Simulation summary

Sn<sub>3</sub>S<sub>4</sub> (space group No. 12), holes in the valence band by HSE06 + SOC -> Seebeck coefficient at 900 K (doping 1e+18 per cm³) 263 μV/K, Seebeck coefficient at 900 K (doping 1e+19 per cm³) 423 μV/K, Seebeck coefficient at 900 K (doping 1e+20 per cm³) 250 μV/K, Seebeck coefficient at 900 K (doping 1e+21 per cm³) 119 μV/K
Ca3Ta2O8 (space group C2/c), holes by r2SCAN + SOC -> Seebeck coefficient at 900 K (doping 1e+18 per cm³) 774 μV/K, Seebeck coefficient at 900 K (doping 1e+19 per cm³) 575 μV/K, Seebeck coefficient at 900 K (doping 1e+20 per cm³) 376 μV/K, Seebeck coefficient at 900 K (doping 1e+21 per cm³) 171 μV/K
AgCd<sub>2</sub>AlSe<sub>4</sub> (space group No. 121), holes in the valence band by r2SCAN + SOC -> Seebeck coefficient at 900 K (doping 1e+18 per cm³) 773 μV/K, Seebeck coefficient at 900 K (doping 1e+19 per cm³) 582 μV/K, Seebeck coefficient at 900 K (doping 1e+20 per cm³) 385 μV/K, Seebeck coefficient at 900 K (doping 1e+21 per cm³) 194 μV/K
LiCa<sub>2</sub>C<sub>3</sub>H (space group No. 127), holes in the valence band by r2SCAN + SOC -> Seebeck coefficient at 900 K (doping 1e+18 per cm³) 558 μV/K, Seebeck coefficient at 900 K (doping 1e+19 per cm³) 362 μV/K, Seebeck coefficient at 900 K (doping 1e+20 per cm³) 186 μV/K, Seebeck coefficient at 900 K (doping 1e+21 per cm³) 105 μV/K
Y<sub>2</sub>CrN<sub>4</sub> (space group No. 11), holes in the valence band by HSE06 + SOC -> Seebeck coefficient at 900 K (doping 1e+18 per cm³) 718 μV/K, Seebeck coefficient at 900 K (doping 1e+19 per cm³) 520 μV/K, Seebeck coefficient at 900 K (doping 1e+20 per cm³) 321 μV/K, Seebeck coefficient at 900 K (doping 1e+21 per cm³) 124 μV/K
NaNbSe2 (space group P63/mmc), holes by HSE06 + SOC -> Seebeck coefficient at 900 K (doping 1e+18 per cm³) 430 μV/K, Seebeck coefficient at 900 K (doping 1e+19 per cm³) 455 μV/K, Seebeck coefficient at 900 K (doping 1e+20 per cm³) 266 μV/K, Seebeck coefficient at 900 K (doping 1e+21 per cm³) 106 μV/K
Mg<sub>2</sub>ScNbN<sub>4</sub> (space group No. 10), holes in the valence band by r2SCAN + SOC (remark: The undoped crystal's own electrons and holes change the coefficient by 10 μV/K or more up to 10¹⁸ per cm³ at 600 K and up to 10¹⁹ at 900 K, and the second set's often at heavier doping and lower temperature too. Those values, of which some even have their sign reversed, hang on the gap, and on giving electrons and holes the same relaxation time. r2SCAN usually makes a gap too narrow. HSE06 gives these bands a gap of 1.08 eV) -> Seebeck coefficient at 900 K (doping 1e+18 per cm³) -45 μV/K, Seebeck coefficient at 900 K (doping 1e+19 per cm³) 338 μV/K, Seebeck coefficient at 900 K (doping 1e+20 per cm³) 342 μV/K, Seebeck coefficient at 900 K (doping 1e+21 per cm³) 170 μV/K
Ti3Ni4Bi2Sb2 (space group I-42m), electrons by r2SCAN + SOC (remark: The undoped crystal's own electrons and holes change the coefficient by 10 μV/K or more up to 10¹⁹ per cm³ at 600 K and up to 10²⁰ at 900 K, and the second set's often at heavier doping and lower temperature too. Those values hang on the gap, and on giving electrons and holes the same relaxation time. HSE06 gives these bands a gap of 0.63 eV) -> Seebeck coefficient at 900 K (doping 1e+18 per cm³) -54 μV/K, Seebeck coefficient at 900 K (doping 1e+19 per cm³) -187 μV/K, Seebeck coefficient at 900 K (doping 1e+20 per cm³) -351 μV/K, Seebeck coefficient at 900 K (doping 1e+21 per cm³) -182 μV/K
Tl<sub>3</sub>AsO<sub>4</sub> (space group No. 173), holes in the valence band by r2SCAN + SOC -> Seebeck coefficient at 900 K (doping 1e+18 per cm³) 756 μV/K, Seebeck coefficient at 900 K (doping 1e+19 per cm³) 558 μV/K, Seebeck coefficient at 900 K (doping 1e+20 per cm³) 360 μV/K, Seebeck coefficient at 900 K (doping 1e+21 per cm³) 166 μV/K
K<sub>2</sub>PdS<sub>2</sub> (space group No. 71), conduction electrons by HSE06 + SOC -> Seebeck coefficient at 900 K (doping 1e+18 per cm³) -731 μV/K, Seebeck coefficient at 900 K (doping 1e+19 per cm³) -533 μV/K, Seebeck coefficient at 900 K (doping 1e+20 per cm³) -335 μV/K, Seebeck coefficient at 900 K (doping 1e+21 per cm³) -141 μV/K
TiCoP (space group Pnma), holes by r2SCAN + SOC (remark: The undoped crystal's own electrons and holes change the coefficient by 10 μV/K or more up to 10²¹ per cm³ at 300 K, up to 10²¹ at 600 K and up to 10²¹ at 900 K, and the second set's often at heavier doping and lower temperature too. Those values, of which some even have their sign reversed, hang on the overlap, and on giving electrons and holes the same relaxation time. r2SCAN can close a real gap. HSE06 gives these bands no gap) -> Seebeck coefficient at 900 K (doping 1e+18 per cm³) -9 μV/K, Seebeck coefficient at 900 K (doping 1e+19 per cm³) -9 μV/K, Seebeck coefficient at 900 K (doping 1e+20 per cm³) -6 μV/K, Seebeck coefficient at 900 K (doping 1e+21 per cm³) 20 μV/K
Ba<sub>2</sub>Ca<sub>2</sub>Sb<sub>2</sub>O (space group No. 139), holes in the valence band by r2SCAN + SOC (remark: The undoped crystal's own electrons and holes change the coefficient by 10 μV/K or more up to 10¹⁸ per cm³ at 600 K and up to 10¹⁹ at 900 K, and the second set's often at heavier doping and lower temperature too. Those values hang on the gap, and on giving electrons and holes the same relaxation time. r2SCAN usually makes a gap too narrow. HSE06 gives these bands a gap of 0.72 eV) -> Seebeck coefficient at 900 K (doping 1e+18 per cm³) 128 μV/K, Seebeck coefficient at 900 K (doping 1e+19 per cm³) 312 μV/K, Seebeck coefficient at 900 K (doping 1e+20 per cm³) 152 μV/K, Seebeck coefficient at 900 K (doping 1e+21 per cm³) 72 μV/K
LaY<sub>3</sub>S<sub>6</sub> (space group No. 11), holes in the valence band by r2SCAN + SOC -> Seebeck coefficient at 900 K (doping 1e+18 per cm³) 601 μV/K, Seebeck coefficient at 900 K (doping 1e+19 per cm³) 404 μV/K, Seebeck coefficient at 900 K (doping 1e+20 per cm³) 210 μV/K, Seebeck coefficient at 900 K (doping 1e+21 per cm³) 54 μV/K
matlockite-type NdOCl, conduction electrons by HSE06 -> Seebeck coefficient at 900 K (doping 1e+18 per cm³) -556 μV/K, Seebeck coefficient at 900 K (doping 1e+19 per cm³) -360 μV/K, Seebeck coefficient at 900 K (doping 1e+20 per cm³) -180 μV/K, Seebeck coefficient at 900 K (doping 1e+21 per cm³) -114 μV/K
CsHS<sub>2</sub>O<sub>7</sub> (space group No. 2), holes in the valence band by r2SCAN + SOC (remark: The holes are so heavy that they may hop rather than move in bands, which the calculation assumes) -> Seebeck coefficient at 900 K (doping 1e+18 per cm³) 796 μV/K, Seebeck coefficient at 900 K (doping 1e+19 per cm³) 598 μV/K, Seebeck coefficient at 900 K (doping 1e+20 per cm³) 399 μV/K, Seebeck coefficient at 900 K (doping 1e+21 per cm³) 195 μV/K
BiSb<sub>3</sub>Te<sub>3</sub>S<sub>3</sub> (space group No. 8), holes in the valence band by r2SCAN + SOC (remark: The undoped crystal's own electrons and holes change the coefficient by 10 μV/K or more up to 10¹⁸ per cm³ at 300 K, up to 10¹⁹ at 600 K and up to 10¹⁹ at 900 K, and the second set's often at heavier doping and lower temperature too. Those values, of which some even have their sign reversed, hang on the gap, and on giving electrons and holes the same relaxation time. r2SCAN usually makes a gap too narrow. HSE06 gives these bands a gap of 0.27 eV) -> Seebeck coefficient at 900 K (doping 1e+18 per cm³) -3 μV/K, Seebeck coefficient at 900 K (doping 1e+19 per cm³) 129 μV/K, Seebeck coefficient at 900 K (doping 1e+20 per cm³) 194 μV/K, Seebeck coefficient at 900 K (doping 1e+21 per cm³) 90 μV/K
Cd<sub>3</sub>BeS<sub>4</sub> (space group No. 121), conduction electrons by r2SCAN + SOC -> Seebeck coefficient at 900 K (doping 1e+18 per cm³) -440 μV/K, Seebeck coefficient at 900 K (doping 1e+19 per cm³) -248 μV/K, Seebeck coefficient at 900 K (doping 1e+20 per cm³) -94 μV/K
Ca<sub>2</sub>Ge<sub>7</sub>O<sub>16</sub> (space group No. 117), conduction electrons by HSE06 + SOC -> Seebeck coefficient at 900 K (doping 1e+18 per cm³) -515 μV/K, Seebeck coefficient at 900 K (doping 1e+19 per cm³) -319 μV/K, Seebeck coefficient at 900 K (doping 1e+20 per cm³) -141 μV/K
Sr<sub>3</sub>SiO (space group No. 74), holes in the valence band by HSE06 + SOC -> Seebeck coefficient at 900 K (doping 1e+18 per cm³) 224 μV/K, Seebeck coefficient at 900 K (doping 1e+19 per cm³) 370 μV/K, Seebeck coefficient at 900 K (doping 1e+20 per cm³) 201 μV/K, Seebeck coefficient at 900 K (doping 1e+21 per cm³) 74 μV/K
GeAs<sub>2</sub> (space group No. 55), holes in the valence band by r2SCAN + SOC (remark: The undoped crystal's own electrons and holes change the coefficient by 10 μV/K or more up to 10¹⁸ per cm³ at 900 K, and the second set's often at heavier doping and lower temperature too. Those values hang on the gap, and on giving electrons and holes the same relaxation time. r2SCAN usually makes a gap too narrow. HSE06 gives these bands a gap of 1.24 eV) -> Seebeck coefficient at 900 K (doping 1e+18 per cm³) 470 μV/K, Seebeck coefficient at 900 K (doping 1e+19 per cm³) 459 μV/K, Seebeck coefficient at 900 K (doping 1e+20 per cm³) 266 μV/K, Seebeck coefficient at 900 K (doping 1e+21 per cm³) 83 μV/K
BaGa<sub>2</sub>Sb<sub>2</sub>O<sub>7</sub> (space group No. 155), holes in the valence band by r2SCAN + SOC -> Seebeck coefficient at 900 K (doping 1e+18 per cm³) 813 μV/K, Seebeck coefficient at 900 K (doping 1e+19 per cm³) 615 μV/K, Seebeck coefficient at 900 K (doping 1e+20 per cm³) 417 μV/K, Seebeck coefficient at 900 K (doping 1e+21 per cm³) 224 μV/K
HgCd2O3 (space group R-3m), electrons by HSE06 + SOC -> Seebeck coefficient at 900 K (doping 1e+18 per cm³) -449 μV/K, Seebeck coefficient at 900 K (doping 1e+19 per cm³) -256 μV/K, Seebeck coefficient at 900 K (doping 1e+20 per cm³) -98 μV/K
Sr<sub>2</sub>BN<sub>2</sub>Cl (space group No. 62), conduction electrons by r2SCAN + SOC -> Seebeck coefficient at 900 K (doping 1e+18 per cm³) -529 μV/K, Seebeck coefficient at 900 K (doping 1e+19 per cm³) -333 μV/K, Seebeck coefficient at 900 K (doping 1e+20 per cm³) -153 μV/K
BaCa2In6O12 (space group P-6), holes by r2SCAN + SOC (remark: The holes are so heavy that they may hop rather than move in bands, which the calculation assumes) -> Seebeck coefficient at 900 K (doping 1e+18 per cm³) 891 μV/K, Seebeck coefficient at 900 K (doping 1e+19 per cm³) 693 μV/K, Seebeck coefficient at 900 K (doping 1e+20 per cm³) 494 μV/K, Seebeck coefficient at 900 K (doping 1e+21 per cm³) 298 μV/K